Formula, Symmetry, System, Functional, Remark, Result
Ga2CuAsS2, I-4m2, -1% [100] uniaxial strain, hybrid DFT (HSE06), doubtful: two programs disagree under PBEsol, longest distance from S to its first shell of neighbours 2.339 Å
Al3ZnSc2, R-3m, -, MACE-MPA-0 (machine-learned potential), -, elastic constant C44 64.63 GPa; Poisson's ratio (Hill average) 0.211; longitudinal speed of sound in a polycrystal 7.021 km/s; transverse speed of sound in a polycrystal 4.249 km/s; elastic Debye temperature 535.1 K
CrGe, P213, +1.5% biaxial strain in the (001) plane, hybrid DFT (HSE06), doubtful, volume 16.3 Å³ per atom
RhBaPO6, P312, -, SevenNet-0+D3(BJ) (machine-learned potential), -, bulk modulus 103 GPa
BaPdInAl, R3m, -, DFT (PBEsol), -, elastic constant C13 29.72 GPa; elastic constant C33 68.36 GPa; elastic constant C44 17.44 GPa; Drude plasma energy (mean over directions) 4.299 eV; Drude plasma energy (in the basal plane) 4.924 eV; Drude plasma energy (along c) 2.636 eV
ordered CdSe0.5Te0.5, R3m, +1% [0001] uniaxial strain, CHGNet 0.3.0+D3(BJ) (machine-learned potential), -, volume 31.5 Å³ per atom
half-Heusler titanium cobalt antimonide, -, "(001) biaxial strain, ε∥ = +2.4%, ε⊥ = 0", PET-OMAD-S (machine-learned potential), -, "energy relative to the unstrained cell 19.62 meV/atom; mean in-plane stress, positive in tension 7.383 GPa"
ordered In0.2Al0.8As0.2Sb0.8, R3m, +1.5% [11-20] uniaxial strain, SOGGA, without LO-TO splitting, highest zone-center phonon 349 cm⁻¹